First-principles data

| compound | space group | method | cell volume per atom [Å3/atom] |
|---|---|---|---|
| V2MoSi | P42/mmc | r2SCAN+SOC | 13.4 |
| Ag₂Ga | P2/m | MS0 | 16.4 |
| Cu₃Au₂Sn | C2 | vdW-DF3-opt2 | 15.4 |
| LaHf₂Ir₂ | I4/mmm | PET-OMAD-S (machine-learned potential) | 22.0 |
| Hf₂GaC | R3̄m | GGA-PBEsol | 15.8 |
| ScTa₃Ru₄ | P4/mmm | PET-OMat-S (machine-learned potential) | 16.0 |
| Nb₅Pd₂ | I4/mmm | GGA-PBEsol | 16.7 |
| Sc4Co2Au | R-3m | GGA-PBEsol | 17.5 |